Within r²SCAN+rVV10, BaZrSe3 [Cmc21] is found to have an energy of formation of -1.89 eV/atom.
Within r2SCAN, NbCuSiH [P4/nmm, No. 129] is found to have a bulk modulus of 171 GPa.